Computed values

formula; space group; functional; electronic DOS at the Fermi energy [per eV per atom]
AgIn3; Pm-3m; r2SCAN meta-GGA; 0.35
AuIrTi2; No. 123; r2SCAN meta-GGA; 0.85
PdRu3Hf4; No. 47; r2SCAN meta-GGA; 0.63
Ga4Pd3Zr2; No. 64; r2SCAN meta-GGA; 0.58
FeZr3Sc3Te2; No. 189; r2SCAN meta-GGA; 1.03
Ti6WZn5; Cmmm; r2SCAN meta-GGA; 0.72
ZnAu3Sr2Sb4; No. 115; r2SCAN+rVV10; 0.20
ZrTe2; C2/m; r2SCAN+rVV10; 0.081
GaZn3Sr2; No. 69; r2SCAN meta-GGA; 0.64
tetragonal Sn3Ru2; -; r2SCAN meta-GGA; 0.036
Nb2W3Mo6; C2/m; r2SCAN meta-GGA; 0.48
CuPt2Sr2; No. 71; r2SCAN meta-GGA; 0.31
PtSr6Ba2; No. 225; r2SCAN meta-GGA; 0.70
ReMgEu2O6; No. 14; r2SCAN meta-GGA; 0.72
SnGe2Te3; No. 71; r2SCAN+rVV10; 0.006
Y6SbAs2S3; No. 12; r2SCAN meta-GGA; 0.33